With r2SCAN, we obtain for an O atom (bonded to 1 In and 2 Ga; to 2 In and 2 Ga without the defect; 3.87 Å from the defect) at interstitial H (charge -1; as a hydroxyl; nearest metals Ga at 2.4 Å, Ga at 2.4 Å, In at 2.6 Å, In at 2.7 Å and In at 2.9 Å) in melt-quenched amorphous InGaZnO4 (quench rate 3 K/ps) (remark: not checked against measurements; a learned potential made the glass; metals trap two of the electrons, and in HSE06 such forms are almost never as stable as charge +1; without the cell's charged background, about 0.2 eV higher per unit of positive charge; with the core hole its sign may differ) an initial-state oxygen 1s core-electron binding energy minus its mean value in the film without defects of 0.05 eV and an initial-state ΔBE(O 1s) vs. the same atom without the defect of -0.05 eV.